Computed values

compound	system	theory	remark	reaction energy from the separated reactants to the separated products [eV]	lowest reaction energy found among the sites, separated reactants to separated products [eV]	energy of the adsorbed product state with respect to the separated reactants [eV]
zb-ZnS(110) with 1 ML H2S (one per top Zn), a third of the H2S dissociated to SH + H	etch step *Zn + *SH + HI(g) → *Zn-I + H2S(g) (HI turning SH into H2S), periodic surface cell, 1.22 nm² in area	ωB97M-V//r²SCAN+rVV10	not checked against measurements	-0.70	-0.71	-0.15